First-principles data

1. In2SnS (I-42d), (110) surface: RPBE (remark: relaxed again to a volume 10% larger than its try's) RPBE-calculated hydrogen adsorption energy ΔE_H* 0.60 eV
2. L10 PtMn (101): DFT (r2SCAN) work function Φ 4.92 eV